Computed values

## rock-salt NbC (Fm-3m), at 5 GPa
r2SCAN results
density of states within about 0.2 eV of the Fermi level: 0.340 states/eV per atom
mean Fermi velocity: 8.704 10⁵ m/s

## niccolite (NiAs), +1% biaxial strain in the (0001) plane
revPBE results
density of states within about 0.2 eV of the Fermi level: 0.677 states/eV per atom
energy relative to the unstrained cell: 1.734 meV/atom
mean in-plane stress, positive in tension: 1.819 GPa

## CaPt5 (P6/mmm)
LAK results
density of states within about 0.2 eV of the Fermi level: 0.546 states/eV per atom

## Ti3AlC (Pm-3m), -2.25% biaxial strain in the (001) plane
PBE results
density of states within about 0.2 eV of the Fermi level: 0.615 states/eV per atom

## PtCuAl (P3m1)
r2SCAN results
density of states within about 0.2 eV of the Fermi level: 0.414 states/eV per atom
mean Fermi velocity: 7.429 10⁵ m/s
shear modulus (Hill average): 56.77 GPa
Young's modulus (Hill average): 152.8 GPa
elastic constant C11: 229.2 GPa
elastic constant C12: 124.4 GPa

## Ag3Cu3Sn2 (P-6m2)
r2SCAN results
density of states within about 0.2 eV of the Fermi level: 0.253 states/eV per atom
shear modulus (Hill average): 32.83 GPa
Young's modulus (Hill average): 88.96 GPa
elastic constant C11: 134.1 GPa
elastic constant C12: 82.67 GPa
elastic constant C13: 83.00 GPa

## PtCu2 (I4/mmm)
PBEsol results
density of states within about 0.2 eV of the Fermi level: 0.371 states/eV per atom
mean Fermi velocity: 7.835 10⁵ m/s
Drude plasma energy (mean over directions): 7.082 eV
Drude plasma energy (in the basal plane): 7.329 eV
Drude plasma energy (along c): 6.562 eV
resistivity times mean free path, ρλ (mean over directions): 8.072 10⁻¹⁶ Ω m²

## TiCuAl2 (P-6m2)
WC results
density of states within about 0.2 eV of the Fermi level: 0.448 states/eV per atom
mean Fermi velocity: 3.962 10⁵ m/s